Simulation summary

Task: estimate the r2SCAN result for a Ga atom (neighbours O at 1.85, 1.85, 1.87 and 1.87 Å; nearest metal Ga at 2.89 Å) in amorphous Ga2O3 (defect-free, quenched sample 1) (remark: not checked against measurements; a learned potential made the glass).
Answer: initial-state ΔBE(Ga 1s) vs. the Ga mean in the defect-free film 0.28 eV

Q: What does harmonic transition-state theory on rev-vdW-DF2 give for the reaction CH2CH* → CH2C* + H* on Si-terminated TiSi(210) (axes b < c < a) (remark: this method missed its lab check on barriers)?
A: The log10(k1/s⁻¹), forward step, T = 200 °C is 5.4, the log10(k1/s⁻¹), forward step, T = 300 °C is 6.8, the log10(k1/s⁻¹), forward step, T = 400 °C is 7.8 and the 300 °C reverse rate constant per site at unit coverages, log10(k/s⁻¹) is 8.6.

Task: estimate the ωB97M-V//PBE0-D3(BJ) result for gaseous CoMe(CO)4.
Answer: ground-state spin multiplicity 1

Q: What does LC-ωPBE-D3(BJ)/SMD//B3LYP-D4 give for the aqueous cleavage of the As-O bond of As(OH)2-OAs(OH)2 (a cluster model of the native oxide of a III-V compound of As) by HF (3 further explicit waters, etchant at 1 mol/L, an alternative to the lowest path found, associative path) (remark: this method missed its lab check)?
A: The Gibbs energy of activation at 25 °C taken as the largest increase from the reactants or any preceding minimum is 77.9 kJ/mol.